Within EAM (force field), TaPd6Al (P4/mmm) is found to have a G_H of 21.38 GPa, a polycrystalline Young's modulus (Hill) of 61.24 GPa, a second-order elastic constant C11 of 158.2 GPa, a second-order elastic constant C12 of 156.8 GPa, a second-order elastic constant C13 of 139.7 GPa and a second-order elastic constant C33 of 162.9 GPa.
Within PET-OMat-S+D3(BJ) (machine-learned potential), AgCd2InSe2S2 (Fmm2) is found to have a G_H of 14.70 GPa, a polycrystalline Young's modulus (Hill) of 40.40 GPa, a ν_H of 0.374, an isotropic aggregate V_P of 3.723 km/s, a polycrystalline transverse sound velocity of 1.670 km/s and a θ_D from elastic constants of 188.4 K.
Within PET-OMAD-S (machine-learned potential), TaMoRu3Rh3 (P-6m2) is found to have a G_H of 140.3 GPa, a polycrystalline Young's modulus (Hill) of 360.9 GPa, a second-order elastic constant C11 of 468.0 GPa, a second-order elastic constant C12 of 190.8 GPa, a second-order elastic constant C13 of 171.5 GPa and a second-order elastic constant C33 of 533.0 GPa.
Within Stillinger-Weber (force field), Cd3STeSe (Cm) is found to have a G_H of 28.36 GPa, a polycrystalline Young's modulus (Hill) of 71.83 GPa, an ω_max(Γ) of the simulation cell of 349.9 cm^-1, an energy of mixing ΔE_mix (reference states: Cd3STe2 and Cd3SSe2, both in space group P3m1) of 4.760 meV per atom, a ν_H of 0.266 and an isotropic aggregate V_P of 4.000 km/s.